DFT results

Within PET-OMat-S+D3(BJ) (machine-learned potential), an atomically thin sheet of Ga₃Ge₄Te₄Tl (space group Cm) (1 ML) is found to have an energy of cleavage of 0.32 J m⁻².
Within r2SCAN, a (110)-oriented surface of R-Nb₂O₅ (7.3 Å slab) is found to have a CBM depth below vacuum of 3.96 eV. In experiments on Nb2O5 (phase not stated), the electron affinity is 4.33 eV.
A (110)-oriented surface of AgCo₂ (space group I4/mmm) (5.7 Å slab) was studied in PBEsol, where its surface energy per unit area equals 1.88 J m⁻².
Within PBE, Cd substituting for Ag in Ag3Li3Ga2 (space group P-6m2) (1 in 9) (remark: doubtful: it includes the strain energy of another functional's geometry) is found to have a ΔE_sub of -0.05 eV.
The (010) surface of InAlN2 (space group Pmc21) (5.8 Å film) was studied in PBE0@PBE, where its computed E_gap equals 2.81 eV. Measurements on Al0.5In0.5N (alloy, wurtzite, P63mc) find an optical gap of 2.56 eV (film, sputtered on sapphire, degenerate n-type 10^20-10^21 cm-3, Burstein-Moss shifted).
In (space group R3̄m) was studied in r2SCAN, where its N(E) within ~0.2 eV of EF equals 0.367 states/eV per atom and its average Fermi velocity equals 16.47 10⁵ m/s.
Within HSE06@PBE, a (001)-oriented surface of S₂Sn (space group Fd3̄m) (10.5 Å slab) is found to have a computed E_gap of 1.82 eV. Experiment gives S2Sn (P-3m1) a band gap of 2.2 eV (n-type).
A neutral Sn vacancy defect in ordered Sn₀.₂₅Si₀.₂₅Ge₀.₅ (space group R3m) (28-atom supercell, elemental reference states) was studied in PBE, where its E_f equals 1.77 eV.
A Sn-on-Al substitution (site 1 of 4) in Al₄C₅HfZr (space group R3m) (1 out of 12) was studied in PBEsol (remark: doubtful), where its ΔE_sub equals 1.85 eV.
An atomically thin sheet of AsBi₂SbSe₃Te₃ was studied in revPBE (remark: doubtful), where its E_vac − E_VBM equals 5.40 eV.
Within r2SCAN, a (112̄0)-oriented surface of ordered Ta₀.₅Nb₀.₅N (space group P6̄m2) (4.4 Å slab) is found to have a WF of 4.10 eV.
Within PBE, a (100)-oriented surface of orthorhombic GeNi (space group Pnma) (8.1 Å slab) is found to have a N(E) within ~0.2 eV of EF of 0.569 states/eV per atom.
A (110)-oriented surface of B1 InN (4.9 Å slab) was studied in revPBE+D3(BJ), where its N(E) within ~0.2 eV of EF equals 0.367 states/eV per atom.
The (100) surface of Cd2ZnS2Se (space group I-4m2) (8.1 Å film) was studied in r2SCAN+D3(BJ) (remark: doubtful: it includes the strain energy of another functional's geometry), where its surface energy per unit area equals 0.55 J m⁻².
Within SevenNet-0 (machine-learned potential), a (101̄0)-oriented surface of AlInS₃ (space group R3̄) (5.5 Å slab) is found to have a surface energy per unit area of 0.12 J m⁻².
Neutral interstitial O in ordered Zr₀.₂Ti₀.₈N (space group I4/m) (30-atom supercell, elemental reference states) was studied in r2SCAN, where its E_f equals 1.06 eV.
Within LDA, the (110) surface of CuTe (space group Fm-3m) (7.6 Å film) (remark: doubtful: it includes the strain energy of another functional's geometry) is found to have a surface energy per unit area of 0.80 J m⁻².
A (112̄0)-oriented surface of Cd₂ClP (space group P3m1) (4.3 Å slab) was studied in HSE03, where its computed E_gap equals 2.49 eV.
A (101)-oriented surface of CuLaOSb (space group P4/nmm) (7.6 Å slab) was studied in r2SCAN, where its N(E) within ~0.2 eV of EF equals 0.326 states/eV per atom.
Within PBE, a Pt-on-Pd substitution in vacancy-ordered double perovskite Cs₂I₆Pd (1 out of 4) (remark: doubtful: it includes the strain energy of another functional's geometry) is found to have a ΔE_sub of -0.32 eV.
C₂NZr₃ (space group P3̄1m) was studied in PBEsol, where its volume per atom equals 12.4 Å3/atom.
Cl₄Cs₂Zn (space group P2₁/m) was studied in r2SCAN, where its conduction-band effective mass equals 0.45 m0.
A neutral Mo vacancy defect in ordered Mo₀.₅W₀.₅Te₂ (space group P1̄) (24-atom supercell, elemental reference states) was studied in rVV10 (remark: doubtful), where its E_f equals 2.66 eV.
The (11-20) surface of TiNb2MoN4 (space group P-6m2) (5.8 Å film) was studied in r2SCAN, where its N(E) within ~0.2 eV of EF equals 0.622 states/eV per atom.